formula  space group  case  functional  remark  result
Cd2Al2Se3Te2  No. 164  (0001) in-plane biaxial strain of +1.5%  rev-vdW-DF2  -  E_strained − E_unstrained 3.237 meV atom⁻¹; mean in-plane normal stress in the tension-positive convention 1.311 GPa
BaScAuTe3  No. 63  (001) in-plane biaxial strain of -1.6%  r²SCAN  -  E_strained − E_unstrained 4.871 meV atom⁻¹; mean in-plane normal stress in the tension-positive convention -1.642 GPa
WTiO4  I41md  +1.6% biaxial strain in the (001) plane  r²SCAN  -  E_strained − E_unstrained 6.291 meV atom⁻¹; mean in-plane normal stress in the tension-positive convention 5.825 GPa
perovskite KNiF3  No. 221  (001) in-plane biaxial strain of -1.5%  SevenNet-l3i5 (machine-learned potential)  -  E_strained − E_unstrained 3.083 meV atom⁻¹; mean in-plane normal stress in the tension-positive convention -2.514 GPa
HgZn4S2Se3  No. 160  (10-10) in-plane biaxial strain of -0.8%  r²SCAN  -  E_strained − E_unstrained 1.079 meV atom⁻¹; mean in-plane normal stress in the tension-positive convention -0.915 GPa
LuZnPO  R-3m  -1.2% uniaxial strain along [0001]  MACE-MPA-0 (machine-learned potential)  -  E_strained − E_unstrained 1.217 meV atom⁻¹; σ (uniaxial, tension positive) -2.037 GPa
Co3Al4  No. 139  (001) in-plane biaxial strain of +0.75%  rVV10  -  E_strained − E_unstrained 0.830 meV atom⁻¹; mean in-plane normal stress in the tension-positive convention 1.357 GPa
RhSn  No. 62  (100) in-plane biaxial strain of +1.2%  SevenNet-l3i5 (machine-learned potential)  doubtful: it relaxed to a cell whose proportions differ from the given one's by over 8%  E_strained − E_unstrained 1.691 meV atom⁻¹; mean in-plane normal stress in the tension-positive convention 1.191 GPa
Mg2Cu3SbO6  R-3c  -2.4% biaxial strain in the (10-10) plane, other dimensions held  MACE-MPA-0+D3(BJ) (machine-learned potential)  -  E_strained − E_unstrained 15.26 meV atom⁻¹; mean in-plane normal stress in the tension-positive convention -9.122 GPa
TiSn3S8  No. 156  uniaxial [1-100] strain of -2%  r2SCAN+D3(BJ)  -  E_strained − E_unstrained 3.798 meV atom⁻¹; σ (uniaxial, tension positive) -2.704 GPa
rhombohedral Bi  No. 166  +0.75% [1-100]/[11-20] shear strain  MACE-MPA-0 (machine-learned potential)  -  E_strained − E_unstrained 0.084 meV atom⁻¹; tangential stress 0.102 GPa
Sb2InSn  No. 123  (001) in-plane biaxial strain of -1%  r²SCAN  doubtful  E_strained − E_unstrained 2.704 meV atom⁻¹
C2H6N10S2  No. 2  (001) in-plane biaxial strain of +1%  rVV10  -  E_strained − E_unstrained 0.304 meV atom⁻¹; mean in-plane normal stress in the tension-positive convention 0.445 GPa
ilmenite-type MgGeO3  No. 148  uniaxial [1-100] strain of -0.5%  optPBE-vdW  -  E_strained − E_unstrained 0.249 meV atom⁻¹; σ (uniaxial, tension positive) -1.395 GPa
MnFe2Ni  No. 123  (001) in-plane biaxial strain of +0.8%  r²SCAN  doubtful  E_strained − E_unstrained 0.562 meV atom⁻¹; mean in-plane normal stress in the tension-positive convention 0.906 GPa
Al2Ti2O7  No. 15  uniaxial ε_[001] = +2.25%, ε⊥ = 0  GGA-PBEsol  -  E_strained − E_unstrained 3.620 meV atom⁻¹; σ (uniaxial, tension positive) 4.467 GPa
K2SrTa2O7  I4/mmm  -2% uniaxial strain along [110]  PET-MAD-S 1.6 (machine-learned potential)  -  E_strained − E_unstrained 3.674 meV atom⁻¹; σ (uniaxial, tension positive) -4.097 GPa
InGa2P2Sb  No. 44  (010)-plane biaxial strain: +1.5%, cell clamped out of plane  r²SCAN  -  E_strained − E_unstrained 5.188 meV atom⁻¹; mean in-plane normal stress in the tension-positive convention 2.274 GPa
ZrSn2S4Se2  No. 12  (001) in-plane biaxial strain of -1.5%  rev-vdW-DF2  -  E_strained − E_unstrained 4.664 meV atom⁻¹; mean in-plane normal stress in the tension-positive convention -2.051 GPa
FeCo3B4  No. 6  uniaxial [010] strain of -0.75%  PET-OMat-S (machine-learned potential)  -  E_strained − E_unstrained 0.390 meV atom⁻¹; σ (uniaxial, tension positive) -2.148 GPa
YIrAgAl5  No. 12  uniaxial [010] strain of -2%  SevenNet-0 (machine-learned potential)  -  E_strained − E_unstrained 1.205 meV atom⁻¹; σ (uniaxial, tension positive) -1.006 GPa
WMoS3Se  -  isolated sheet, uniaxial strain of +2% in the sheet plane, transverse to the shortest primitive vector  PET-OMat-S (machine-learned potential)  -  E_strained − E_unstrained 4.119 meV atom⁻¹; σ2D (uniaxial, tensile positive) 2.191 N/m
C6H6N4O2  No. 2  (100) in-plane biaxial strain of +1%  SevenNet-0+D3(BJ) (machine-learned potential)  -  E_strained − E_unstrained 0.142 meV atom⁻¹; mean in-plane normal stress in the tension-positive convention 0.290 GPa
Rb2Al2PbSn  No. 99  +2.25% [110]/[001] shear strain  vdW-DF-C09  -  E_strained − E_unstrained 0.442 meV atom⁻¹; tangential stress 0.198 GPa
ZnN6  No. 5  (010) in-plane biaxial strain of +2.4%  CHGNet 0.3.0 (machine-learned potential)  -  E_strained − E_unstrained 0.809 meV atom⁻¹; mean in-plane normal stress in the tension-positive convention 0.302 GPa
V3NbAl2N2  No. 156  (11-20) in-plane biaxial strain of -3%  r²SCAN  doubtful  E_strained − E_unstrained 28.41 meV atom⁻¹
Cu2HgSiS2TeSe  No. 1  (001) in-plane biaxial strain of -1.5%  r²SCAN  -  E_strained − E_unstrained 2.381 meV atom⁻¹; mean in-plane normal stress in the tension-positive convention -1.114 GPa
Sn4SO7  No. 146  +3% [0001]/[1-100] shear strain  GGA-PBEsol  -  E_strained − E_unstrained 2.514 meV atom⁻¹; tangential stress 2.205 GPa
Bi2Ge3O9  No. 176  (0001) in-plane biaxial strain of +1%  GGA-PBEsol  -  E_strained − E_unstrained 0.694 meV atom⁻¹; mean in-plane normal stress in the tension-positive convention 0.992 GPa
AlNi  C2/m  +1.5% biaxial strain in the (001) plane  MEAM (force field)  doubtful: it relaxed to a cell whose proportions differ from the given one's by over 8%  E_strained − E_unstrained 4.613 meV atom⁻¹; mean in-plane normal stress in the tension-positive convention 3.667 GPa
SnCd3STe3  P3m1  +0.8% biaxial strain in the (11-20) plane  SevenNet-0 (machine-learned potential)  -  E_strained − E_unstrained 0.343 meV atom⁻¹; mean in-plane normal stress in the tension-positive convention 0.189 GPa
Mg2SnSiN4  No. 82  (001)-plane biaxial strain: -4.5%, cell clamped out of plane  r²SCAN  -  E_strained − E_unstrained 58.20 meV atom⁻¹; mean in-plane normal stress in the tension-positive convention -18.71 GPa